Simulation summary

Crystal, Space group, Method, Density of states within about 0.4 eV of the Fermi level [states/eV per atom]
MgWSe4, P2/c, TPSS, 0.281